Calculated properties

Within HSE06, Mo2WMn6Si3 (C2/m) is found to have a cell volume per atom of 12 Å^3/atom.
Neutral Va_{N} (next to 3 Si and 1 Sn) in ordered Sn0.5GeSi1.5N4 (R3m) (28-atom host supercell, chemical potentials taken from the elemental phases) was studied in GGA-PBEsol, where its defect formation enthalpy ΔHf equals 2.9 eV.
Within r²SCAN, neutral Va_{S} (next to 6 Sr) in RaSr2S3 (P-3m1) (24 atoms per supercell) is found to have a total spin magnetic moment of the cell of 0.000 μB and a maximum atom-resolved spin moment of 0.000 μB.
The (11-20) surface plane of ordered Mg0.25Hg0.75Se0.25Te0.75 (R3m) (thickness t = 6.8 Å) was studied in HISS, where its calculated electronic band gap equals 1.9 eV.
PbSnPo2 (R-3m) was studied in HSE06 (remark: doubtful: it includes the strain energy of another functional's geometry), where its heat of formation equals -0.2 eV atom⁻¹.
Within HSE06, the (11-20) surface of La2FeCoO6 (R-3) (8.2 Å film) is found to have an electron affinity χ of 3.7 eV.
Within SCAN+rVV10, the (110) surface of Mg4La2PtAg (Amm2) (5.8 Å film) is found to have an E_vac − EF of 3.5 eV.
ordered Y2OsNiSi0.5Ge3.5 (Cm) was studied in r²SCAN, where its DOS within ~0.4 eV of EF equals 0.458 states/eV per atom and its energy of mixing ΔE_mix (reference states: Y2OsNiGe4 and Y2OsNiSi4, both in space group Amm2) equals -10.79 meV per atom.